Cs2Hg3Sn2 (space group #199) was studied in r²SCAN, where its magnetic moment equals 0.0 μB per atom.

Li2RhCdIn (space group #160) was studied in r2SCAN+rVV10, where its magnetic moment equals 0.0 μB per atom.